Simulation summary

Formula & Space group & System & Method & Remark & Result & lab value \\
\hline
CeCo2AsN & Cmcm & - & r²SCAN & - & largest atomic magnetic moment 1.09 μB; magnetic polarization J 0.00 T; abs(P(E_F)) 0.0 %; energy advantage of parallel spin alignment over the best alternative arrangement -9 meV per magnetic atom & - \\
PmNiO3 & Pnma & - & r2SCAN+U & 4f levels left out & calculated band gap 0.1 eV & - \\
Bi4Te3S3 & Pm & - & GGA-PBE & - & formation energy -0.3 eV/atom & - \\
ZnC2O4 & C2/m & - & r²SCAN & - & crystal density 3.50 g/cm^3; signed distance to the hull of all other phases (positive above) 180 meV atom⁻¹; cohesion energy 5.25 eV/atom & - \\
BaCo2O4 & P21 & - & r2SCAN+U & - & formation energy -1.7 eV/atom & - \\
CsPr2CuTe4 & Cmcm & - & GGA-PBE & 4f moments left out & net spin moment 0.0 μB per atom & - \\
AlSe & P6_3/mmc & spin polarization neglected & r2SCAN+rVV10 & - & crystal density 3.51 g/cm^3; cohesion energy 4.04 eV/atom & - \\
RuAl2 & P6422 & - & GGA-PBE & - & net spin moment 0.0 μB per atom & - \\
GdFe2Ni3 & P6/mmm & - & GGA-PBE & - & crystal density 8.63 g/cm^3; signed distance to the hull of all other phases (positive above) 66 meV atom⁻¹; cohesion energy 4.82 eV/atom; total density of states (TDOS) at E_F 0.80 per eV per atom & - \\
CsCl-type HfN & Pm-3m & - & r²SCAN & - & crystal density 14.49 g/cm^3; signed distance to the hull of all other phases (positive above) 1061 meV atom⁻¹; cohesion energy 6.43 eV/atom; total density of states (TDOS) at E_F 0.48 per eV per atom & HfN (Fm-3m): density 13840 kg/m³; HfN (NaCl type, Fm-3m): cohesive energy 7.99 eV per atom \\
Ti6PbBi & Pm-3 & - & GGA-PBEsol & - & formation energy -0.1 eV/atom & - \\
Ru3SnB & Pm-3m & - & GGA-PBE & - & calculated band gap 0.0 eV & - \\
RbPF6 & R-3 & - & r²SCAN & - & ε_p of occupied Rb states -6.15 eV; p-band separation ΔE = E_bottom(F p) − E_top(Rb p) -0.18 eV & - \\
Ag2BeF4 & P-42m & - & r²SCAN & - & formation energy -2.1 eV/atom & - \\
Zn2SeS & P6_3mc & - & QSGW with the vertex & - & vertex-corrected QSGW band gap 3.21 eV; smallest direct gap in vertex-corrected quasiparticle self-consistent GW 3.21 eV & - \\
Mn5CuAu3 & Amm2 & - & r²SCAN & - & crystal density 11.21 g/cm^3; signed distance to the hull of all other phases (positive above) 35 meV atom⁻¹; cohesion energy 3.64 eV/atom; total density of states (TDOS) at E_F 0.25 per eV per atom & - \\
Ta4B5C & Cmcm & - & r²SCAN & - & formation energy -0.7 eV/atom & - \\
HoTm3O6 & R-3 & - & GGA-PBE & 4f moments left out & net spin moment 0.0 μB per atom & - \\
PdAu & I41/amd & - & r2SCAN+rVV10 & - & formation energy -0.1 eV/atom & - \\
LaOsBH & P4/nmm & - & r²SCAN & - & shear modulus G 47 GPa; Young's modulus E 121 GPa & - \\
Ta2Re2Ga & R-3m & - & r²SCAN & - & crystal density 16.84 g/cm^3; signed distance to the hull of all other phases (positive above) 190 meV atom⁻¹; cohesion energy 7.00 eV/atom; total density of states (TDOS) at E_F 0.65 per eV per atom & - \\
FeAu3Al6 & P3m1 & - & r²SCAN & - & largest atomic magnetic moment 1.25 μB; magnetic polarization J 0.00 T; abs(P(E_F)) 0.0 %; energy advantage of parallel spin alignment over the best alternative arrangement -39 meV per magnetic atom & - \\
K4ZnTlP3 & P-6 & - & r²SCAN & - & volume 31 A^3/atom & - \\
LuTi5Al3 & P-6m2 & - & r²SCAN & the magnetic order is undecided & net spin moment 0.3 μB per atom & - \\